First-principles data

## AlCuGaLiSe4 (#82)
DFT (PBEsol) results
VRH shear modulus G: 23.28 GPa
isotropic Young's modulus in the Voigt–Reuss–Hill (VRH) scheme: 61.29 GPa
maximum zone-centre vibrational frequency of the computational cell: 390.2 cm⁻¹
ΔE_mix vs. I-42m LiCuAl2Se4 and I-42m LiCuGa2Se4: 1.191 meV atom⁻¹
Poisson's ratio (Hill): 0.316
longitudinal sound speed in the polycrystalline material: 4.347 km s⁻¹

## SrB2C2 (I4/mcm)
DFT (PBEsol) results
bulk modulus K: 134 GPa

## hexagonal CoGeMn (#194), Fe-on-Mn substitution (Fe_Mn), doped with 16.7% iron
r2SCAN+rVV10 results
density of electronic states g(E) within roughly 0.4 eV on either side of the Fermi level: 0.493 states/eV per atom
spin polarization around the Fermi energy: -17.25 %
net μ_spin per cell: 25.03 Bohr magnetons
largest on-site spin moment: 3.640 Bohr magnetons

## Ge3Se4(110) slab (#12), slab thickness = 3.6 Å
hybrid DFT (HSE06) results
remark: doubtful
density of electronic states g(E) within roughly 0.2 eV on either side of the Fermi level: 0.343 states/eV per atom

## BaZnIn3 (I4mm), neutral B interstitial, 25-atom cell, from the pure elements
DFT (PBEsol) results
energy of formation: 2.73 eV

## SnV (#139)
BEEF-vdW results
remark: doubtful: it includes the strain energy of another functional's geometry
formation enthalpy: 0.02 eV/atom

## Au7Ga2In2 (#12)
DFT (PBEsol) results
formation enthalpy: -0.15 eV/atom

## AlIn2P3(010) slab (#8), slab thickness = 18.3 Å
PBEsol+D3(BJ) results
remark: doubtful: it includes the strain energy of another functional's geometry
surface energy per unit area: 1.07 J m⁻²